First-principles data

compound	space group	method	work function Φ [eV]
trigonal Ti2TaGa2C2(0001) surface	P-3m1, #164	DFT-r2SCAN	4.22
cubic RaNbO3(310) surface	Pm-3m, #221	DFT-r2SCAN	2.32